With DFT (PBEsol), we obtain for Li2AlGaTe4 (space group Pc) a calculated E<sub>gap</sub> of 1.8 eV.

Calculations on NaScSn<sub>2</sub>O<sub>6</sub> (space group R3) with HSE06 hybrid DFT yield a calculated E<sub>gap</sub> of 4.0 eV.

With r2SCAN meta-GGA, we obtain for the Y<sub>2</sub>PdCuAl<sub>4</sub> (010) surface (space group Amm2) (4.2 Å thin film) a calculated E<sub>gap</sub> of 0.0 eV.

Calculations on the YFeF<sub>6</sub> (100) surface (space group C2/m) (5.2 Å thin film) with HSE06 hybrid DFT yield a calculated E<sub>gap</sub> of 4.5 eV.

Calculations on the Y<sub>3</sub>AuZn<sub>2</sub> (11-20) surface (space group P-3m1) (12.5 Å thin film) with HSE12 yield a calculated E<sub>gap</sub> of 0.0 eV.

With HISS, we obtain for Cs<sub>2</sub>RbMnO<sub>4</sub> (space group Imm2) a calculated E<sub>gap</sub> of 4.6 eV.

Experiment gives bulk GaP (F-43m) a band gap of 2.27 eV. Calculations on the gallium phosphide (001) surface (space group P4<sub>2</sub>/mnm) (7.7 Å thin film) with HSE06 hybrid DFT yield a calculated E<sub>gap</sub> of 2.2 eV.

Calculations on the (10-10) surface of Tl2ZrF6 (space group P-3m1) (10.5 Å film) with vdW-DF3-opt2 yield a calculated E<sub>gap</sub> of 5.2 eV.